Simulation summary

We ran r2SCAN on a Pd₆Ge₂As(10-10) slab (P-62m, hexagonal) (film thickness 11.9 Å) and found that its work function φ is 4.67 eV.